DFT results

Within DFT-LDA, the (110) surface plane of Pu-In compound PuIn (#123) (13.2 Å slab) is found to have a density of states within about 0.2 eV of the Fermi level of 2.907 states/eV per atom, a spin polarisation near the Fermi level of 82.29 % and a largest spin moment on one atom of 5.062 μB.
Within r2SCAN meta-GGA, Zr4C2SbS (#187) is found to have a density of states within about 0.2 eV of the Fermi level of 0.351 states/eV per atom.